Simulation summary

1T-TaS2 in P-3m1 / optB88-vdW / density of states within about 0.4 eV of the Fermi energy: 0.462 states/eV per atom
Cu7Zn in Fm-3m, #225, Au_{Zn}, 1 in 4 / HISS / density of states within about 0.4 eV of the Fermi energy: 0.202 states/eV per atom